Calculations on an O atom (neighbours Ga at 1.91 Å (which has 4 O), Ga at 1.92 Å (5 O), In at 2.18 Å (6 O); 3.41 Å from the defect) at an O vacancy (charge +2; the missing O was bonded to 4 In; nearest metals In at 2.0 Å, In at 2.2 Å, In at 2.5 Å, Ga at 3.2 Å and In at 3.5 Å) in a-InGaO (In:Ga = 1:2) (broadened by 1 eV, energy scale aligned to the experimental peak of ZnO) with r²SCAN with a full core hole (remark: not checked against measurements; a learned potential made the glass; includes a lasting rearrangement of the glass) yield an O K-edge absorption cross section at the 1st of 2 peaks of 1.16 Mb and a σ_peak (O K-edge, 2nd of 2 peaks) of 0.36 Mb.
With HSE06-D3(BJ)//r²SCAN+rVV10 with a CCSD(T) cluster correction, we obtain for the reaction O-H* + O-Al(OiPr)2* → (O)2Al(OiPr)* + iPrOH (later ligand exchange; following O-H* + Al(OiPr)3 → O-Al(OiPr)2* + iPrOH; the grafted Al is bonded to one O and one OH of the surface) on SiO2 (amorphous, OH coverage 4.1 nm⁻²) (periodic cell with a 1.45 nm² cross section) (remark: r2SCAN+rVV10 missed its lab check on barriers; one patch of a glass that a learned potential made) an Ea of 0.19 eV, a reverse activation energy relative to the adsorbed products of 0.40 eV and an overall activation energy (maximum energy increase from any state to any later state, including desorption) of 1.89 eV.
Calculations on a surface O atom (bonded to H and La, and to Al of the adsorbate; 0.2 Å above the adsorbate-free surface's top heavy atom) beside the adsorbed product of the step O-H* + O-AlMe2* → (O)2AlMe* + CH4 (earlier: AlMe3 monomer binds at O-H and loses Me as CH4) on hydroxylated (0001) surface of hexagonal La2O3 with 10.0 OH groups per nm² (adsorbed at an areal density of 0.83/nm²) with r²SCAN on r²SCAN+rVV10 geometries (remark: one of several forms of this termination; the surface is metastable, as it has a lower form; the product may have lower forms; a little less sure, as it converged slowly) yield a Bader charge on core-ionised O, counting the hole's positive charge of -0.87 e.
With r²SCAN ΔSCF on r²SCAN+rVV10 geometries, we obtain for a surface O atom (bonded to 2 Hf, and to C of the adsorbate; 0.1 Å above the adsorbate-free surface's top heavy atom) beside intact adsorbed hexafluorobutadiene on HfO2(-111) (monoclinic, clean surface) (adsorbed at an areal density of 0.76/nm²) (remark: its lab check passed, but had no case like this; at best metastable, as a reacted form is lower) an O 1s BE (vs. E_vac of the adsorbate-free surface, one-point calibration to experiment) of 537.56 eV, an O 1s chemical shift referenced to the substrate's own O 1s line of 2.07 eV, an O 1s BE shift from the substrate line (initial-state part only) of 1.06 eV and a final-state contribution to the O 1s core-level shift relative to the substrate peak of 1.01 eV.
With TASK on r²SCAN geometries, we obtain for Pmc21 MgZnO2 doped with 1.3×10^21 cm^-3 Hf on Mg sites (6.25% substitution) (ordered-alloy model without spin-orbit coupling, periodic arrangement of neutral dopant atoms, undoped bulk r2SCAN cell dimensions) (remark: not checked against measurements) a height of the Fermi level above the conduction band bottom in the undoped crystal with the same free-electron density and a uniform neutralising background of 1.512 eV.
Calculations on the reaction Ni(tmeda)(C2H5)Cl* → Ni(tmeda)Cl* + C2H5* on Al-terminated Ni2Al3(10-11) (tmeda: tetramethylethylenediamine) with harmonic transition-state theory on rev-vdW-DF2 (remark: this method missed its lab check on barriers) yield a log10 of the backward rate constant in site⁻¹ s⁻¹ at 300 °C and unit coverages of -3.9.
Calculations on an O atom (bonded to 2 Ga and 2 Zn; 3.68 Å from the defect) at interstitial H (charge -1; as a hydroxyl; nearest metals Ga at 2.3 Å, Zn at 2.4 Å, Ga at 2.5 Å, Ga at 2.5 Å and Zn at 2.7 Å) in a-GaZnO (Ga:Zn = 2:1) with HSE06 on r²SCAN geometries (remark: such values missed their lab check; a learned potential made the glass; metals trap two of the electrons; includes a lasting rearrangement of the glass) yield a ¹⁷O quadrupolar coupling constant C_Q of 3.06 MHz.
Calculations on an In atom (neighbours O at 2.11, 2.15, 2.21, 2.26 and 2.26 Å; H at 1.85 Å; nearest metal Ga at 3.01 Å; 1.85 Å from the defect) at an O vacancy holding one H (charge -1; as H on metal; the missing O was bonded to 2 In and 1 Ga; nearest metals In at 1.9 Å, In at 2.0 Å, Ga at 2.8 Å, In at 3.4 Å and In at 3.4 Å) in a-InGaO (In:Ga = 2:1) with r²SCAN ΔSCF (remark: not checked against measurements; a learned potential made the glass; it may ionize in a larger cell; metals trap two of the electrons, and in HSE06 such forms are almost never as stable as charge +1; includes a lasting rearrangement of the glass; without the cell's charged background, about 0.2 eV higher per unit of positive charge) yield an In 3d core-level shift (CLS) from the mean In binding energy in the pristine film of -0.29 eV.
Calculations on an O atom (bonded to 3 Al at 1.73 to 1.83 Å; 4.3 Å from the defect's centre; 3.1 Å into the amorphous Al2O3 from the interface) at an O vacancy (charge 0; 0.5 Å into the amorphous Al2O3 from the interface) in a stack of amorphous ZrO2 on amorphous Al2O3 with HSE06 ΔSCF (remark: atoms' shifts narrowly missed their lab check; one small model of the interface; includes this model's interface dipole) yield an O 1s chemical shift from the average binding energy in the bulk-like region of the amorphous ZrO2 in the absence of the defect of 0.58 eV.
Calculations on the reaction Si-H* + Ge(OEt)4 → Si-Ge(OEt)3* + EtOH (ligand exchange on a hydrogen-ended surface) on H-terminated Si(100)-(2×1) with one H per dimer atom (periodic cell with a 1.18 nm² cross section) with r²SCAN+rVV10 yield a reaction-induced change in the cell's outward surface dipole, with any gaseous byproduct removed, relative to the surface before the step of 0.11 e Å.
Calculations on v_O–Ga_Al in theta-Al2O3 (space group C2/m) (minimum-energy configuration at every charge state) with HSE06 hybrid DFT (remark: the supercell may bias an open shell's anisotropy; a charge isn't stable at this strain; not checked against measurements) yield a CTL (0/-1) referenced to the valence band edge, +2% in-plane biaxial strain on (001) of 6.245 eV.
Calculations on the gas-phase dissociative ionization e⁻ + La(NH2)(OEt)2 → La(OEt)2⁺ + NH2 + 2 e⁻ with CCSD(T)//ωB97X-D3(BJ) (remark: not checked against measurements) yield a 0 K thermochemical threshold energy of 8.56 eV.
With RPBE + harmonic transition-state theory on rescaled r²SCAN geometries and vibrations, we obtain for O migration by the interstitial mechanism in Ti2CN (space group I41/amd) (at rest O takes a site of N and pushes that atom out, in the fastest direction, along [001]) (remark: not checked against measurements; the lowest interstitial has a host atom off its site, which may take a high barrier to reach; in the undisturbed crystal it would dissolve less, bind to vacancies much more strongly and perhaps move faster; most of the impurity would be trapped at vacancies, so a measured diffusivity would be lower; reaching this path from the most stable site may cost more) a log₁₀ D (D in m²/s) at 100 °C of -33.8, a log₁₀ D (D in m²/s) at 400 °C of -22.0, a log₁₀ D (D in m²/s) at 800 °C of -16.5, an Arrhenius activation energy Ea of diffusion at 400 °C of 1.95 eV and a log10 D0 (D0 in m²/s, T = 400 °C) of -7.4.
Calculations on Cl transfer to the surface (Al(CH3)2Cl* → Al(CH3)2* + Cl*) on the Al-terminated Al3Ti(110) slab with a preadsorbed Br layer of 8.6 atoms nm⁻² (simulation cell of 1.4 nm² in the surface plane) with RPBE//rev-vdW-DF2 (remark: the surface itself rearranges; the layer rearranges into a lower form than its reference; the layer has a lower arrangement that the search missed; counts from the reactant's rearranged layer; the top may be too high, as its layer is in a higher form than the reactant's; may include a further rebuilding of the surface; the reactant is unbound in this method, so this means little) yield an energy barrier for the surface reaction from the adsorbed initial state of 1.80 eV.
Calculations on S migration by the interstitial mechanism in ZrSi2 (space group Cmcm) (at rest S takes a site of Si and pushes that atom out, at the highest saddle for diffusion along [100], S next to 4 Si and 3 Zr, host Si displaced off the lattice sites) with r2SCAN meta-GGA yield a S LVM energy (lowest of 3 modes, fixed host) of 22 meV, a second-lowest of the three local vibrational mode energies of S (host atoms fixed) of 26 meV and a highest vibrational mode energy ħω of S (host atoms fixed) of 29 meV.
Calculations on diffusion of the pair of substitutional Sb and a vacancy on Si sites along the (101) twin boundary in MnP-type NiSi with r2SCAN meta-GGA (remark: not checked against measurements) yield an E_segr vs the same defect in bulk NiSi (<0 = bound) of -0.37 eV.
With r²SCAN-D4/SMD//B3LYP-D4, we obtain for acid hydrolysis of the W–O bond in the WO3 cluster model WO2(OH)-OWO2OH by aqueous H3O⁺ (1 additional explicit water molecule(s), etchant 1 mol/L, hydrolysis pathway) (remark: this method missed its lab check; the change with temperature is unreliable; rough, as its top isn't a saddle; the metal has fewer neighbors than in many solids, so may react far more easily than its film; the metal may hold too few waters; with so few waters the barrier may be far off; ωB97M-V's barriers on metals are below measured ones; forms with a further bridge, which can be much lower, were left out) a decadic logarithm of the Eyring–Polanyi rate per bond in s⁻¹ at 80 °C with etchant at 1 mol dm⁻³ of 4.5 and a decadic logarithm of the Eyring–Polanyi rate per bond in s⁻¹ at 160 °C with etchant at 1 mol dm⁻³ of 4.4.
Calculations on the bond-breaking step CF3C(O)O* → CF2C(O)O* + F* on oxygen-precovered iridium (111), 5.8 O nm⁻² (simulation cell of 1.03 nm² in the surface plane) with r²SCAN+rVV10//rev-vdW-DF2 (remark: the same calculation in rev-vdW-DF2 missed its lab check on clean surfaces' barriers) yield an energy barrier for the surface reaction from the adsorbed initial state of 2.22 eV, a reverse reaction barrier with respect to separately adsorbed products of 1.73 eV and a coverage-induced shift of the transition-state energy from its clean-surface value, both relative to the gas phase of 0.78 eV.
With r2SCAN meta-GGA, we obtain for an O vacancy with added F near the interface of orthorhombic Hf0.5Zr0.5O2(100) on amorphous Al2O3 (0.7 Å into the amorphous Al2O3 from interface 1) (remark: one site in one model; not checked against measurements) a binding energy (positive if bound) relative to interstitial F 4.5 Å into the amorphous Al2O3 (Fermi level at the CBM of orthorhombic Hf0.5Zr0.5O2) of 1.42 eV.
Calculations on the gas-phase protolysis TaH2Cp2(OH) + H2O → TaHCp2(OH)2 + H2 with PBE0-D3(BJ)//ωB97X-D3(BJ) (remark: the same calculation in ωB97M-V missed its lab check on activation energies; part of the path wasn't followed, so the barrier may be higher) yield an enthalpy of activation at 298 K (singlet pathway, from separated reactants) of 87.2 kJ/mol.
Calculations on a C atom (bonded to H and 2 C, and to 3 Ru of the surface; one of 2 alike) of intact adsorbed NiCp2 on bare Ru(0001) (coverage 0.99 per nm²) with RPBE ΔSCF on r²SCAN+rVV10 geometries (remark: not checked against measurements; partly dissociated, with a bond stretched by over 18%) yield a XPS chemical shift of C 1s vs. C bonded to 4 H in CH4(g) (adsorbate-free surface work function added) of -1.34 eV.
Calculations on interstitial Rh diffusion in cubic HfC (space group Fm-3m) with r2SCAN meta-GGA yield a Q_Bader(Rh), lowest-energy state of -1.11 e, a Rh magnetic moment in the lowest-energy configuration of 0 Bohr magnetons, a ground-state relaxation volume of 20.7 Å^3, a nearest rhodium-carbon separation in the lowest-energy state of 2.08 Å and a nearest rhodium-hafnium separation in the lowest-energy state of 2.50 Å.
With HSE06 + a hydrogenic model with r²SCAN's band mass, we obtain for the Au_i defect in cubic In3AlAs4 (space group P-43m) (chemically ordered alloy) (remark: a lower state may be missing; spin-orbit coupling matters here, and is left out; less sure for a partly filled d or f shell; this method missed its lab check) a (+/0) level relative to the valence band maximum of 1.04 eV and a donor ionization energy (+/0) of 0.00 eV.
Calculations on a C atom (in a molecule with no bond to the surface; bonded to 3 H and C; one of 3 alike) of intact adsorbed dicobalt hexacarbonyl tert-butylacetylene on NH2/NH-terminated β-Si3N4(0001) with 6.0 NH2 nm⁻² and 6.0 NH nm⁻² (adsorbed at an areal density of 0.67/nm²) with r²SCAN on r²SCAN+rVV10 geometries yield a ground-state Bader charge of C of 0.02 e, a Bader charge on core-ionised C, counting the hole's positive charge of -1.08 e, an adsorbate's uptake of Bader electrons in response to core ionisation (overstates the charge transfer) of 0.05 and a difference between the highest and lowest initial-state C 1s shifts of like atoms of 0.17 eV.
Calculations on Ti at the Ir/TiN coincidence phase boundary with (111) planes facing each other and N-terminated TiN (1.02 nm² of interface per solute atom, surface cell ratio 16:13, relative rotation 13.9°, residual TiN strain 0.8% / 0.8%) with RPBE (remark: the same calculation in r2SCAN missed its lab check; an idealized interface, with no sites tried inside the TiN) yield a Rice-Wang change in work of separation per solute atom, solute on the TiN fracture surface (negative if embrittling) of 0.46 eV.
Calculations on gaseous YCl3(NMe3) (name: trichloro(trimethylamine)yttrium) with binary-encounter-Bethe (BEB) theory on G0W0 levels//ωB97X-D3(BJ) (remark: not checked against measurements) yield a total EI cross section (12 eV) of 0.597 Å², a total EI cross section (15 eV) of 3.95 Å², a total EI cross section (20 eV) of 9.82 Å², a total EI cross section (30 eV) of 17.9 Å², a total EI cross section (50 eV) of 24.4 Å² and a total EI cross section (70 eV) of 25.6 Å².
Calculations on Y on Ti's site next to interstitial H in anatase TiO2 (space group I41/amd) (charge +1, spin 1/2, about Cs symmetry) with PBEsol on HSE06 geometries (remark: a lower, rearranged state exists) yield a summed spin population Σρ(H) of 0.00 electrons, a summed spin population Σρ(O) of 1.05 electrons, a summed spin population Σρ(Ti) of -0.05 electrons and a summed spin population Σρ(Y) of 0.00 electrons.
Calculations on perovskite BaTiO3 with 6 Ba replaced by Ca and 6 Ti by Zr in a supercell of 8 formula units (one SQS realization, σ = 0, space group Cc) with DFT (PBEsol) (remark: not checked against measurements) yield a highest zone-centre optical phonon frequency in the 40-atom cell without LO-TO splitting of 782 1/cm.
Calculations on Al on Si's site next to As on Si's site in 4H-SiC (space group P63mc) (4H polytype, charge 0, on the Si site with 4 C at 1.89 to 1.90 Å and the Si site with 4 C at 1.88 to 1.89 Å, atom: As with 4 C at 1.89 to 1.93 Å, part of the defect) with HSE06 ΔSCF on r²SCAN geometries (remark: such values missed their lab check) yield an As 3d core-level shift with respect to As_Si in the +1 charge state of -0.48 eV.
Calculations on SiH3OCH(CH3)2* → CH3CH(CH3)O* + SiH3* on Si/Ti-terminated Ti5Si3(0001) with r²SCAN+rVV10//rev-vdW-DF2 (remark: the same calculation in rev-vdW-DF2 missed its lab check; run without spin, with rev-vdW-DF2's change with spin added; the program warned about an electronic state; the barrier may be too low, as DFT didn't follow the whole path; it probably has a faster way to split) yield an energy barrier for the surface reaction from the adsorbed initial state of 0.39 eV and a TS energy vs. gas-phase reactant of -2.78 eV.
Calculations on the Zr_Al defect in wurtzite AlN (space group P63mc) (charge 0, spin 1/2, about Cs symmetry, nucleus: Al with 4 N at 1.85 to 1.90 Å, 3.25 Å from the atom with the most spin, mean of 2 alike) with r²SCAN on HSE06 geometries yield a ²⁷Al quadrupolar coupling constant of 2.37 MHz and a net unpaired spin inside the atomic Voronoi polyhedron of 0.009 electrons.
Calculations on Zn_Ga–Mg_Ga in wurtzite GaN (spin state with total moment 1 μB for defect charge -1 and 0 μB for defect charge -2) with r2SCAN meta-GGA (remark: the pair isn't bound at some charges) yield a total mass-weighted distortion ΔQ (-1/-2) of 0.90 amu^½ Å and a maximum displacement of any atom between the q = -1 and q = -2 geometries of 0.05 Å.